Simulation summary

[DFT (r2SCAN)] O at the asymmetric 35.4° grain boundary (1 -4 1)/(-11 -4 5) (Σ27) in fcc Cu, lowest arrangement found, 9.83 solute atoms per nm² (remark: not checked against measurements; the solute changed the boundary's structure; a lower structure may exist): segregation energy from its most stable site in bulk Cu (negative if bound) (mean per solute atom) = -1.34 eV